Computed values

| Formula | Symmetry | System | Theory | Remark | Result |
|---|---|---|---|---|---|
| Sr3Sn5 | Cmcm | r2SCAN structure, axes b < a < c | LAK + Boltzmann transport with a constant mean free path | not checked against measurements | orbital contribution to the transverse MR ratio (3-axis avg., B·λ = 100 T·nm) 3.5 %; orbital contribution to the transverse MR ratio (3-axis avg., B·λ = 1000 T·nm) 89 %; longitudinal Lorentz-force magnetoresistance Δρ/ρ0 (three-axis mean, B × mean free path = 100 T nm) 1.9 %; longitudinal Lorentz-force magnetoresistance Δρ/ρ0 (three-axis mean, B × mean free path = 1000 T nm) 34 % |
| Si(100)-(2×1) slab fully F-capped at the dimers, one F per dimer atom | - | etch step (*Si)2(*SiF)Si• + Cl2(g) → (*Si)2(*SiF)SiCl + Cl(g) (the dangling bond taking Cl from Cl2), A = 1.18 nm² per surface cell | HSE06-D3(BJ)//r²SCAN+rVV10 | not checked against measurements; other bonds change too; the path was followed in a higher electronic state; without the halogen atom's spin-orbit coupling | ΔE from separated reactants to adsorbed products, prior to desorption -3.35 eV |